Computed values

the aqueous oxidation of the Ge-Si bond of Ge(OH)3-SiH3 (a cluster model of SiGe) by peracetic acid, 3 further explicit waters, etchant at 1 mol/L, multistep oxidation by LC-ωPBE-D3(BJ)/SMD//B3LYP-D4 (remark: this method missed its lab check) -> Gibbs energy of the first transition state relative to the separated reactants (Si-O forms, Ge-Si breaks and 3 H transfers, 25 °C) 70.2 kJ/mol, intermediate-state free energy ΔG measured from the separate reactants at 25 °C (bond ruptured, nothing bound in its place) 37.8 kJ/mol, Gibbs energy of the second transition state relative to the separated reactants (Ge-O forms, O-O breaks and H transfer, 25 °C) 77.4 kJ/mol
aqueous Ga(OH)₂(H₂O)-PH₂ + HBr reaction (Ga–P cleavage, GaP cluster model), route starting with metal binding of the new group, in 1 M pre-associated etchant with 3 extra explicit solvent waters by r2SCAN-D4/SMD//B3LYP-D4 (remark: this method missed its lab check; the vibrations don't confirm a saddle; includes the metal's uptake of water; the metal may hold too few waters) -> ΔG of TS1 for Ga-Br bond formation at 25 °C with respect to the separate reactants -17.2 kJ/mol
the aqueous cleavage of the Si-Si bond of SiH(OSiH3)(SiH3)-SiH3 (a cluster model of silicon's native oxide) by NH2O⁻, 3 further explicit waters, etchant at 1 mol/L, associative path by ωB97M-V/C-PCM//B3LYP-D4 (remark: this method missed its lab check) -> ΔG_TS1 referenced to the separate reactants (Si–O bond making and H transfer, T = 25 °C) 13.1 kJ/mol, G(first intermediate, adduct) − G(separated reactants) at 25 °C -25.1 kJ/mol, ΔG‡ of TS2 (Si–Si scission, 25 °C) measured from the separated reactants 20.9 kJ/mol, Gibbs energy of the 2nd intermediate with respect to the infinitely separated reactants at 25 °C (bond ruptured, new group attached to the centre) -2.6 kJ/mol, free energy of the H-transfer transition state TS3 relative to the isolated reactants at 25 °C 23.1 kJ/mol, ΔG of the product complex vs. separated reactants (25 °C) -122.3 kJ/mol
GeH(GeH₃)(OH)-GeH₃ + H₂SO₅ reaction in water (Ge–Ge bond oxidation, Ge cluster model), multi-step oxidation pathway, 3 extra explicit waters, 1 mol L⁻¹ pre-associated etchant by ωB97M-V/C-PCM//B3LYP-D4 (remark: this method missed its lab check; no saddle was found, so a constrained structure stands in for it) -> ΔG of TS1 for Ge-O bond formation at 25 °C with respect to the separate reactants 23.8 kJ/mol
the aqueous oxidation of the In-P bond of In(OH)2(H2O)-PH2 (a cluster model of InP) by Cl2, 3 further explicit waters, etchant at 1 mol/L, multistep oxidation by ωB97M-V/C-PCM//B3LYP-D4 (remark: this method missed its lab check; no saddle was found, so a constrained structure stands in for it; includes the metal's uptake of water; the metal may hold too few waters) -> relative Gibbs free energy of TS1 vs. separated reactants (P–Cl formation with Cl–Cl cleavage, 25 °C) -16.5 kJ/mol
Si–Si bond scission by HF₂⁻ in water for the silicon model cluster Si(SiH₃)F₂–SiH₃, 4 additional explicit water molecules, 1 M etchant, associative mechanism by r2SCAN-D4/SMD//B3LYP-D4 (remark: this method missed its lab check; no saddle was found, so a constrained structure stands in for it) -> ΔG of TS1 for Si-F bond formation at 25 °C with respect to the separate reactants 30.4 kJ/mol
the aqueous oxidation of the Si-Si bond of SiF3-SiH2BH3⁻ (a cluster model of boron-doped silicon) by peracetic acid, 3 further explicit waters, etchant at 1 mol/L, multistep oxidation by LC-ωPBE-D3(BJ)/SMD//B3LYP-D4 (remark: this method missed its lab check; in ωB97M-V/SMD it lies below a neighboring minimum, so is no barrier from that side) -> ΔG_TS1 referenced to the separate reactants (Si–O bond making and H transfer, T = 25 °C) 49.7 kJ/mol
OH⁻-mediated Ge–Si bond scission in the SiGe model cluster GeH₂(SiH₃)-SiH₃ in water, 1 M etchant, no further explicit water, direct path not via an adduct by ωB97M-V/C-PCM//B3LYP-D4 (remark: this method missed its lab check; no saddle was found, so a constrained structure stands in for it; with so few waters the separated reactants lie too high, so the etchant seems too reactive) -> Gibbs energy at 25 °C of transition state 1 (Ge–O formation with Ge–Si scission) with respect to the infinitely separated reactants 36.8 kJ/mol
the aqueous cleavage of the Si-H bond of Si(SiH3)F2-H (a cluster model of silicon) by acid hydrolysis with H3O⁺, 3 further explicit waters, etchant at 1 mol/L, associative path by ωB97M-V/SMD//B3LYP-D4 (remark: this method missed its lab check; no saddle was found, so a constrained structure stands in for it; probably too high, as the hydronium must stay beside the bond) -> ΔG of TS1 for Si-O bond formation at 25 °C with respect to the separate reactants 53.4 kJ/mol
reaction in water of the OH⁻ anion with the silicon nitride model compound SiF₃-NHSiH₃ to break the Si–N bond, 4 additional explicit water molecules, 1 M etchant, associative mechanism by DLPNO-CCSD(T)/CBS//B3LYP-D4 plus ωB97M-V/SMD solvation (remark: this method missed its lab check; the vibrations don't confirm a saddle) -> ΔG_TS1 referenced to the separate reactants (Si–O bond making and H transfer, T = 25 °C) 27.1 kJ/mol
Si-O bond breaking by F⁻(aq) in a cluster model of hydrogen silsesquioxane (SiH₂(OSiH₃)-OSiH₃), 3 additional explicit water molecules, 1 M etchant, associative mechanism by PBE0-D3(BJ)/SMD//B3LYP-D4 (remark: this method missed its lab check; no saddle was found, so a constrained structure stands in for it) -> ΔG of TS1 for Si-F bond formation at 25 °C with respect to the separate reactants 51.0 kJ/mol, free energy of the second transition state (Si–O bond breaking) relative to the isolated reactants at 25 °C 67.0 kJ/mol
the aqueous cleavage of the Si-O bond of SiF3-OSiH3 (a cluster model of SiO2) by OH⁻, 4 further explicit waters, etchant at 1 mol/L, associative path by DLPNO-CCSD(T)/CBS//B3LYP-D4 plus ωB97M-V/SMD solvation (remark: this method missed its lab check; no saddle was found, so a constrained structure stands in for it; in ωB97M-V/SMD it lies below a neighboring minimum, so is no barrier from that side) -> ΔG_TS1 referenced to the separate reactants (Si–O bond making and H transfer, T = 25 °C) 33.2 kJ/mol
NH₄⁺-assisted cleavage by F⁻ of the Ge–Si bond in a GeH(SiH₃)(OH)-SiH₃ cluster representing SiGe in water, reactants plus 3 explicit H2O, preformed etchant complex conc. 1 M, direct non-adduct route by ωB97M-V/C-PCM//B3LYP-D4 (remark: this method missed its lab check; no saddle was found, so a constrained structure stands in for it) -> Gibbs energy at 25 °C of transition state 1 (Ge–F formation with Ge–Si scission) with respect to the infinitely separated reactants 131.3 kJ/mol
aqueous scission of the germanium–oxygen bond in Ge(OH)-OGeOH (a molecular model for GeO) by HF in the presence of H₃O⁺, associative reaction path, 1 M etchant as a preformed complex, 3 added explicit waters by ωB97M-V/C-PCM//B3LYP-D4 (remark: this method missed its lab check; no saddle was found, so a constrained structure stands in for it) -> ΔG of TS1 for Ge-O bond formation at 25 °C with respect to the separate reactants 16.6 kJ/mol
reaction in water of the HF₂⁻ anion with the silicon nitride model compound SiF₃-N(SiH₃)₂ to break the Si–N bond, no extra explicit waters, [etchant] = 1 mol/L, by an associative mechanism by r2SCAN-D4/SMD//B3LYP-D4 (remark: this method missed its lab check; no saddle was found, so a constrained structure stands in for it; in ωB97M-V/SMD it lies below a neighboring minimum, so is no barrier from that side; with so few waters the separated reactants lie too high, so the etchant seems too reactive) -> ΔG of TS1 for Si-F bond formation at 25 °C with respect to the separate reactants 22.2 kJ/mol
aqueous cleavage of the Si-O bond of Si(CH₂CH₂CF₃)(CH₃)₂-OSiH₃ (a cluster model of a silylated oxide or low-k film) by HF, 3 additional explicit water molecules, 1 M etchant, associative mechanism by LC-ωPBE-D3(BJ)/SMD//B3LYP-D4 (remark: this method missed its lab check; in ωB97M-V/SMD it lies below a neighboring minimum, so is no barrier from that side) -> free energy of TS1 with respect to the isolated reactants at 25 °C (Si–F formation with 2 H transfers) 108.5 kJ/mol, free energy at 25 °C of the transition state TS2 for Si–O cleavage with 2-fold H transfer relative to the reactants at infinite separation 106.4 kJ/mol
aqueous oxidation of the Si-Sb bond of Si(OH)3-SbH2 (a cluster model of antimony-doped silicon) by H2O2, multistep oxidation in 1 M etchant with 3 extra explicit solvent waters by PBE0-D3(BJ)/SMD//B3LYP-D4 (remark: this method missed its lab check; in ωB97M-V/SMD it lies below a neighboring minimum, so is no barrier from that side) -> ΔG_TS1 referenced to the separate reactants (Si–O bond making and H transfer, T = 25 °C) 65.6 kJ/mol
aqueous scission of the niobium–oxygen bond in NbO(OH)₂-ONbO(OH)₂ (a molecular model for Nb₂O₅) by HF in the presence of H₃O⁺, route starting with metal binding of the new group, in 1 M pre-associated etchant with 3 extra explicit solvent waters by LC-ωPBE-D3(BJ)/SMD//B3LYP-D4 (remark: this method missed its lab check; includes the metal's uptake of water; the metal may hold too few waters; forms with a further bridge, which can be much lower, were left out) -> ΔG_TS1 referenced to the separate reactants (Nb–F bond making and H transfer, T = 25 °C) -25.5 kJ/mol, intermediate free energy referenced to the free reactants (bond not yet broken, entering group other than water bonded to the metal, 25 °C) -85.5 kJ/mol, free energy of the second transition state (Nb–O bond breaking) relative to the isolated reactants at 25 °C -50.1 kJ/mol, ΔG of the product complex vs. separated reactants (25 °C) -72.5 kJ/mol